K$_{6}$Po$_{2}$O (space group P-3m1) was studied in r2SCAN shifted to the HSE06 gap with spin–orbit coupling, where its calculated E$_{onset}$ − E$_{g}$ equals 0.04 eV, its E$_{onset}$ (direct absorption, α = 10/μm) equals 2.87 eV, its direct contribution to the absorption coefficient at 589 nm equals 4.3 per μm and its theoretical maximum power conversion efficiency of a 0.5 μm thick solar cell from direct absorption equals 26.5 %.

Within r2SCAN+rVV10 shifted to the HSE06 gap, ZnPo (space group P6$_{3}$mc) is found to have a calculated E$_{onset}$ − E$_{g}$ of 0.09 eV, an E$_{onset}$ (direct absorption, α = 10/μm) of 2.46 eV, a direct contribution to the absorption coefficient at 589 nm of 7.5 per μm and a theoretical maximum power conversion efficiency of a 0.5 μm thick solar cell from direct absorption of 15.4 %.

Within r2SCAN+rVV10 shifted to the HSE06 gap, In2SnI2Cl2 (space group Immm) is found to have a calculated E$_{onset}$ − E$_{g}$ of 0.11 eV, an E$_{onset}$ (direct absorption, α = 10/μm) of 2.84 eV, a direct contribution to the absorption coefficient at 589 nm of 5.1 per μm and a theoretical maximum power conversion efficiency of a 0.5 μm thick solar cell from direct absorption of 21.2 %.

NpIBr₆ (space group C2/m, #12) was studied in r2SCAN+rVV10 shifted to the HSE06 gap, where its calculated E$_{onset}$ − E$_{g}$ equals 0.01 eV, its E$_{onset}$ (direct absorption, α = 10/μm) equals 2.13 eV, its direct contribution to the absorption coefficient at 589 nm equals 8.4 per μm and its theoretical maximum power conversion efficiency of a 0.5 μm thick solar cell from direct absorption equals 28.2 %.

TiOF (space group P4$_{1}$2$_{1}$2) was studied in r2SCAN+U shifted to the HSE06 gap, where its calculated E$_{onset}$ − E$_{g}$ equals 0.22 eV, its E$_{onset}$ (direct absorption, α = 10/μm) equals 4.45 eV, its direct contribution to the absorption coefficient at 589 nm equals 0.00 per μm and its theoretical maximum power conversion efficiency of a 0.5 μm thick solar cell from direct absorption equals 6.7 %.

Within r2SCAN shifted to the HSE06 gap, Sn$_{6}$SiO$_{8}$ (space group P6$_{3}$mc) is found to have a calculated E$_{onset}$ − E$_{g}$ of 0.11 eV, an E$_{onset}$ (direct absorption, α = 10/μm) of 3.22 eV, a direct contribution to the absorption coefficient at 589 nm of 0.00 per μm and a theoretical maximum power conversion efficiency of a 0.5 μm thick solar cell from direct absorption of 9.0 %.

Within r2SCAN+rVV10 shifted to the HSE06 gap, C24H22Mn3N28 (space group C2) is found to have a calculated E$_{onset}$ − E$_{g}$ of 0.05 eV, an E$_{onset}$ (direct absorption, α = 10/μm) of 2.30 eV, a direct contribution to the absorption coefficient at 589 nm of 1.6 per μm and a theoretical maximum power conversion efficiency of a 0.5 μm thick solar cell from direct absorption of 15.5 %.

Within r2SCAN+rVV10 shifted to the HSE06 gap, BaLaAgSeS2 (space group Cmcm) is found to have a calculated E$_{onset}$ − E$_{g}$ of 0.53 eV, an E$_{onset}$ (direct absorption, α = 10/μm) of 3.79 eV, a direct contribution to the absorption coefficient at 589 nm of 0.00 per μm and a theoretical maximum power conversion efficiency of a 0.5 μm thick solar cell from direct absorption of 4.5 %.

Within r2SCAN+rVV10 shifted to the HSE06 gap, FrYTe2 (space group R-3m) is found to have a calculated E$_{onset}$ − E$_{g}$ of 0.76 eV, an E$_{onset}$ (direct absorption, α = 10/μm) of 2.85 eV, a direct contribution to the absorption coefficient at 589 nm of 0.00 per μm and a theoretical maximum power conversion efficiency of a 0.5 μm thick solar cell from direct absorption of 6.2 %.

Within r2SCAN shifted to the HSE06 gap with spin–orbit coupling, AgGaSnTe$_{4}$ (space group I-4) is found to have a calculated E$_{onset}$ − E$_{g}$ of 0.35 eV, an E$_{onset}$ (direct absorption, α = 10/μm) of 1.81 eV, a direct contribution to the absorption coefficient at 589 nm of 26 per μm and a theoretical maximum power conversion efficiency of a 0.5 μm thick solar cell from direct absorption of 22.0 %.

Mg2HgZn2Se5 (space group I-4m2) was studied in r2SCAN+rVV10 shifted to the HSE06 gap, where its calculated E$_{onset}$ − E$_{g}$ equals 0.04 eV, its E$_{onset}$ (direct absorption, α = 10/μm) equals 2.88 eV, its direct contribution to the absorption coefficient at 589 nm equals 2.4 per μm and its theoretical maximum power conversion efficiency of a 0.5 μm thick solar cell from direct absorption equals 22.7 %.

Within r2SCAN shifted to the HSE06 gap, K$_{2}$PaMoO$_{6}$ (space group I4/mmm) is found to have a calculated E$_{onset}$ − E$_{g}$ of 0.41 eV, an E$_{onset}$ (direct absorption, α = 10/μm) of 2.65 eV, a direct contribution to the absorption coefficient at 589 nm of 0.97 per μm and a theoretical maximum power conversion efficiency of a 0.5 μm thick solar cell from direct absorption of 16.7 %.

Cu$_{2}$CdI$_{3}$Br (space group Cm) was studied in r2SCAN+rVV10 shifted to the HSE06 gap, where its calculated E$_{onset}$ − E$_{g}$ equals 0.06 eV, its E$_{onset}$ (direct absorption, α = 10/μm) equals 3.56 eV, its direct contribution to the absorption coefficient at 589 nm equals 0.00 per μm and its theoretical maximum power conversion efficiency of a 0.5 μm thick solar cell from direct absorption equals 12.9 %.

CsNaCeSe3 (space group P21/m) was studied in r2SCAN+rVV10 shifted to the HSE06 gap, where its calculated E$_{onset}$ − E$_{g}$ equals 0.26 eV, its E$_{onset}$ (direct absorption, α = 10/μm) equals 2.24 eV, its direct contribution to the absorption coefficient at 589 nm equals 0.63 per μm and its theoretical maximum power conversion efficiency of a 0.5 μm thick solar cell from direct absorption equals 18.0 %.

Mg$_{2}$V$_{3}$O$_{8}$ (space group C2/m) was studied in r2SCAN+U shifted to the HSE06 gap, where its calculated E$_{onset}$ − E$_{g}$ equals 0.49 eV, its E$_{onset}$ (direct absorption, α = 10/μm) equals 2.91 eV, its direct contribution to the absorption coefficient at 589 nm equals 0.00 per μm and its theoretical maximum power conversion efficiency of a 0.5 μm thick solar cell from direct absorption equals 8.0 %.

CsAg$_{2}$NbCl$_{8}$ (space group P-1) was studied in r2SCAN+rVV10 shifted to the HSE06 gap, where its calculated E$_{onset}$ − E$_{g}$ equals 0.01 eV, its E$_{onset}$ (direct absorption, α = 10/μm) equals 2.05 eV, its direct contribution to the absorption coefficient at 589 nm equals 13 per μm and its theoretical maximum power conversion efficiency of a 0.5 μm thick solar cell from direct absorption equals 31.2 %.

Within r2SCAN+rVV10 shifted to the HSE06 gap, K$_{4}$La$_{3}$CeTe$_{8}$ (space group R-3m) is found to have a calculated E$_{onset}$ − E$_{g}$ of 1.08 eV, an E$_{onset}$ (direct absorption, α = 10/μm) of 3.65 eV, a direct contribution to the absorption coefficient at 589 nm of 0.00 per μm and a theoretical maximum power conversion efficiency of a 0.5 μm thick solar cell from direct absorption of 3.6 %.

C$_{6}$H$_{12}$K$_{2}$MnN$_{8}$O$_{16}$ (space group P-1) was studied in r2SCAN+U+rVV10 shifted to the HSE06 gap, where its calculated E$_{onset}$ − E$_{g}$ equals 0.07 eV, its E$_{onset}$ (direct absorption, α = 10/μm) equals 2.99 eV, its direct contribution to the absorption coefficient at 589 nm equals 0.00 per μm and its theoretical maximum power conversion efficiency of a 0.5 μm thick solar cell from direct absorption equals 8.5 %.

Within r2SCAN+rVV10 shifted to the HSE06 gap, CrSnSe$_{3}$ (space group R-3) is found to have a calculated E$_{onset}$ − E$_{g}$ of 0.55 eV, an E$_{onset}$ (direct absorption, α = 10/μm) of 1.78 eV, a direct contribution to the absorption coefficient at 589 nm of 21 per μm and a theoretical maximum power conversion efficiency of a 0.5 μm thick solar cell from direct absorption of 16.8 %.

Within r2SCAN shifted to the HSE06 gap with spin–orbit coupling, Sr$_{2}$ZnBiSb (space group Cmc2$_{1}$) is found to have a calculated E$_{onset}$ − E$_{g}$ of 0.04 eV, an E$_{onset}$ (direct absorption, α = 10/μm) of 1.75 eV, a direct contribution to the absorption coefficient at 589 nm of 18 per μm and a theoretical maximum power conversion efficiency of a 0.5 μm thick solar cell from direct absorption of 7.0 %.

Within r2SCAN shifted to the HSE06 gap, AgPdF$_{6}$ (space group P-1) is found to have a calculated E$_{onset}$ − E$_{g}$ of 0.05 eV, an E$_{onset}$ (direct absorption, α = 10/μm) of 2.95 eV, a direct contribution to the absorption coefficient at 589 nm of 0.00 per μm and a theoretical maximum power conversion efficiency of a 0.5 μm thick solar cell from direct absorption of 12.7 %.

Li$_{2}$NpSnCl$_{8}$ (space group P-1) was studied in r2SCAN+rVV10 shifted to the HSE06 gap, where its calculated E$_{onset}$ − E$_{g}$ equals 0.15 eV, its E$_{onset}$ (direct absorption, α = 10/μm) equals 4.81 eV, its direct contribution to the absorption coefficient at 589 nm equals 0.00 per μm and its theoretical maximum power conversion efficiency of a 0.5 μm thick solar cell from direct absorption equals 11.6 %.

Tl$_{2}$SrUSe$_{4}$ (space group P2/m) was studied in r2SCAN+rVV10 shifted to the HSE06 gap, where its calculated E$_{onset}$ − E$_{g}$ equals 0.83 eV, its E$_{onset}$ (direct absorption, α = 10/μm) equals 2.91 eV, its direct contribution to the absorption coefficient at 589 nm equals 0.022 per μm and its theoretical maximum power conversion efficiency of a 0.5 μm thick solar cell from direct absorption equals 9.2 %.

Within r2SCAN+rVV10 shifted to the HSE06 gap, Fr2VS2 (space group Ibam) is found to have a calculated E$_{onset}$ − E$_{g}$ of 0.09 eV, an E$_{onset}$ (direct absorption, α = 10/μm) of 1.73 eV, a direct contribution to the absorption coefficient at 589 nm of 1.9 per μm and a theoretical maximum power conversion efficiency of a 0.5 μm thick solar cell from direct absorption of 29.9 %.

BaMn$_{3}$Fe$_{3}$O$_{11}$ (space group Cmcm) was studied in r2SCAN+U shifted to the HSE06 gap, where its calculated E$_{onset}$ − E$_{g}$ equals 0.31 eV, its E$_{onset}$ (direct absorption, α = 10/μm) equals 3.40 eV, its direct contribution to the absorption coefficient at 589 nm equals 0.015 per μm and its theoretical maximum power conversion efficiency of a 0.5 μm thick solar cell from direct absorption equals 13.3 %.

TiTeSe4 (space group P2/m) was studied in r2SCAN+rVV10 shifted to the HSE06 gap, where its calculated E$_{onset}$ − E$_{g}$ equals 0.25 eV, its E$_{onset}$ (direct absorption, α = 10/μm) equals 1.05 eV, its direct contribution to the absorption coefficient at 589 nm equals 34 per μm and its theoretical maximum power conversion efficiency of a 0.5 μm thick solar cell from direct absorption equals 14.0 %.

Within r2SCAN shifted to the HSE06 gap with spin–orbit coupling, WMoTe$_{3}$Se (space group P3m1) is found to have a calculated E$_{onset}$ − E$_{g}$ of 0.78 eV, an E$_{onset}$ (direct absorption, α = 10/μm) of 1.66 eV, a direct contribution to the absorption coefficient at 589 nm of 29 per μm and a theoretical maximum power conversion efficiency of a 0.5 μm thick solar cell from direct absorption of 5.7 %.

Within r2SCAN+rVV10 shifted to the HSE06 gap, Tl$_{3}$InBr$_{4}$ (space group I4/mmm) is found to have a calculated E$_{onset}$ − E$_{g}$ of 0.08 eV, an E$_{onset}$ (direct absorption, α = 10/μm) of 3.34 eV, a direct contribution to the absorption coefficient at 589 nm of 1.2 per μm and a theoretical maximum power conversion efficiency of a 0.5 μm thick solar cell from direct absorption of 19.5 %.

Within r2SCAN shifted to the HSE06 gap with spin–orbit coupling, K$_{2}$Tl$_{3}$NpS$_{6}$ (space group C2/m) is found to have a calculated E$_{onset}$ − E$_{g}$ of 0.07 eV, an E$_{onset}$ (direct absorption, α = 10/μm) of 1.80 eV, a direct contribution to the absorption coefficient at 589 nm of 10 per μm and a theoretical maximum power conversion efficiency of a 0.5 μm thick solar cell from direct absorption of 29.0 %.

Within r2SCAN+rVV10 shifted to the HSE06 gap, Ba$_{3}$U$_{2}$VS$_{9}$ (space group P-3m1) is found to have a calculated E$_{onset}$ − E$_{g}$ of 0.20 eV, an E$_{onset}$ (direct absorption, α = 10/μm) of 1.52 eV, a direct contribution to the absorption coefficient at 589 nm of 14 per μm and a theoretical maximum power conversion efficiency of a 0.5 μm thick solar cell from direct absorption of 26.7 %.

Within r2SCAN shifted to the HSE06 gap, Ca$_{2}$GeAs$_{2}$ (space group P2$_{1}$/c) is found to have a calculated E$_{onset}$ − E$_{g}$ of 0.32 eV, an E$_{onset}$ (direct absorption, α = 10/μm) of 1.65 eV, a direct contribution to the absorption coefficient at 589 nm of 25 per μm and a theoretical maximum power conversion efficiency of a 0.5 μm thick solar cell from direct absorption of 21.2 %.

Within r2SCAN shifted to the HSE06 gap, chalcopyrite MgSnP$_{2}$ is found to have a calculated E$_{onset}$ − E$_{g}$ of 0.10 eV, an E$_{onset}$ (direct absorption, α = 10/μm) of 2.80 eV, a direct contribution to the absorption coefficient at 589 nm of 0.18 per μm and a theoretical maximum power conversion efficiency of a 0.5 μm thick solar cell from direct absorption of 18.1 %.